DFT results

1. Na2ZnGeS4 (I-4): DFT (r2SCAN) ab-plane hole mass 1.3 m₀, hole effective mass along [001] 0.57 m₀
2. potassium thallium ruthenium chloride K2TlRuCl6 (P-1): r2SCAN+rVV10 hole mass along an axis tilted 17° from [1−1−1] 2.4 m₀, hole mass along an axis tilted 18° from [1−11] 5.5 m₀
3. C32H28F6N8O4Zn (P-1): r2SCAN+rVV10 hole mass along an axis tilted 6° from [1−10] 15 m₀, mh* (9° from c) 23 m₀
4. ReF6 (Pnma): r2SCAN+rVV10 b-axis hole mass mh,b 18 m₀, hole effective mass along a 29 m₀, hole effective mass along [001] 30 m₀
5. Ag(O2)F (C2221): DFT (r2SCAN) hole effective mass along a 4.2 m₀, hole effective mass along [001] 4.8 m₀, b-axis hole mass mh,b 25 m₀
6. C4H6Cl4Cu4N4 (P21/c): r2SCAN+rVV10 mh* (5° from c) 3.9 m₀, hole effective mass at 5° from the normal to the bc plane 4.8 m₀, b-axis hole mass mh,b 5.1 m₀
7. Nb3I7Cl (P3m1): r2SCAN+rVV10 ab-plane hole mass 1.5 m₀
8. Ba2CaCu2ZnO6 (P4/mmm): DFT (r2SCAN) ab-plane hole mass 0.32 m₀
9. TlBa2InO5 (Ima2): DFT (r2SCAN) hole effective mass along [001] 0.44 m₀, b-axis hole mass mh,b 0.54 m₀
10. lithium thallium iron chloride LiTlFe2Cl8 (C2/m): r2SCAN+U+rVV10 mh* (14° from c) 2.4 m₀, b-axis hole mass mh,b 6.4 m₀, hole effective mass at 14° from the normal to the bc plane 7.9 m₀
11. osmium aluminum silicide Os3Al2Si3 (P-1): DFT (r2SCAN) hole mass along an axis tilted 20° from [1−10] 0.19 m₀, mh* (11° from c) 0.38 m₀, hole effective mass at 15° from the normal to the bc plane 0.80 m₀
12. Sr3Al2(SeO3)6 (R-3c): DFT (r2SCAN) ab-plane hole mass 9.1 m₀, hole effective mass along [001] 31 m₀
13. cesium terbium dysprosium sulfide Cs2TbDyS4 (P-3m1): r2SCAN+rVV10 ab-plane hole mass 0.87 m₀, hole effective mass along [001] 12 m₀
14. Eu2H3I (P-3m1): DFT (r2SCAN) ab-plane hole mass 0.16 m₀, hole effective mass along [001] 7.4 m₀
15. BiCm3O3 (C2/m): DFT (r2SCAN) b-axis hole mass mh,b 0.11 m₀, hole mass along an axis tilted 5° from [101] 5.7 m₀, hole mass along an axis tilted 3° from [10−1] 9.4 m₀
16. barium zinc manganese fluoride BaZnMnF6 (P312): r2SCAN+U ab-plane hole mass 28 m₀